Calculated properties

1. CrAsTe(100) surface (space group Pca21, no. 29), 9.4 Å film: DFT (LDA) electron affinity 4.95 eV
2. MnFe5Co2 (space group Cmm2), (010) surface, 3.9 Å film: DFT-HSE06 calculated band gap 0.00 eV